compound	system	theory	remark	n-type SBH difference between polarization states (away from minus toward the electrode) [eV]
W/o-Hf₀.₅Zr₀.₅O₂/W stack in short circuit ((001)-oriented Pca2_1 film, (110)-oriented metal)	8 cation planes thick, ordered alloy, bcc W strained to fit the film, abrupt single-domain model, polarization counted from cubic fluorite, with Nb in place of all the outermost cations and 1/2 O added for each outermost cation at its top interface, at the bottom electrode	PBEsol on r²SCAN+rVV10 geometries	the same calculation in r2SCAN+rVV10 missed its lab check; includes any change in the interface's bonding	-0.47
polar orthorhombic Hf₀.₅Zr₀.₅O₂(111) thin film (space group Pca2_1) with iridium (111) top and bottom electrodes shorted together	6 cation planes thick, ordered alloy, fcc Ir strained to fit the film, abrupt single-domain model, polarization counted from cubic fluorite, with 1/2 O removed for each outermost cation at its top interface, at the top electrode	TASK on r²SCAN+rVV10 geometries	the same calculation in r2SCAN+rVV10 missed its lab check; includes any change in the interface's bonding	0.02
ferroelectric Pca2_1 Hf₀.₅Zr₀.₅O₂(001) film sandwiched between O-terminated RuO₂(100) electrodes under short-circuit conditions	8 cation planes thick, ordered alloy, rutile RuO2 strained to fit the film, abrupt single-domain model, polarization counted from cubic fluorite, with 1 O removed for each outermost cation at its top interface, at the top electrode	LDA on r²SCAN+rVV10 geometries	the same calculation in r2SCAN+rVV10 missed its lab check; an electrode reconstructed; sensitive to spin; includes any change in the interface's bonding	-0.14
short-circuited WN(0001)/Al₀.₈₆Sc₀.₁₄N(0001)/WN(0001) capacitor with a wurtzite film and N-terminated electrodes	8-cation-layer monodomain film, minority cations ordered in zigzag chains, sharp interfaces, NiAs-structure WN electrodes strained to the film lattice	spin-polarized r²SCAN+rVV10 on geometries relaxed without spin	the same calculation in r2SCAN+rVV10 missed its lab check; an electrode reconstructed; includes any change in the interface's bonding	-0.27
ferroelectric Pca2_1 Hf₀.₅Zr₀.₅O₂(001) film sandwiched between Ti-terminated TiN(111) electrodes under short-circuit conditions	single-domain ordered-alloy slab with 10 cation planes, rock-salt-structured TiN strained to match it, abrupt contacts, P = 0 for cubic fluorite	spin-polarized r²SCAN+rVV10 on geometries relaxed without spin	the same calculation in r2SCAN+rVV10 missed its lab check; includes any change in the interface's bonding	0.42
a shorted capacitor of polar (Pca21) HfO2 (001) between Si-ended MoSi2(001) electrodes	8 cation planes thick, tetragonal MoSi2 strained to fit the film, abrupt single-domain model, polarization counted from cubic fluorite	LDA on r²SCAN+rVV10 geometries	the same calculation in r2SCAN+rVV10 missed its lab check; includes any change in the interface's bonding	-0.89
Mo/o-Hf₀.₅Zr₀.₅O₂/Mo stack in short circuit ((001)-oriented Pca2_1 film, (110)-oriented metal)	8 cation planes thick, ordered alloy, bcc Mo strained to fit the film, abrupt single-domain model, polarization counted from cubic fluorite, with Ti in place of all the outermost cations at its top interface, at the bottom electrode	LDA on r²SCAN+rVV10 geometries	the same calculation in r2SCAN+rVV10 missed its lab check; includes any change in the interface's bonding	0.03
short-circuited TiN(111)/wz-Al₀.₆₇Sc₀.₃₃N(0001)/TiN(111) heterostructure with each electrode terminated by its Ti plane	8 cation planes thick, ordered alloy with zigzag chains of the rarer cation, rock-salt TiN strained to fit the film, abrupt single-domain model, with Ru in place of the metal of the electrode's first plane at its top interface, at the top electrode	RPBE on r²SCAN+rVV10 geometries	the same calculation in r2SCAN+rVV10 missed its lab check; the electrode is strained by up to 5.6%; an electrode reconstructed; includes any change in the interface's bonding	-0.08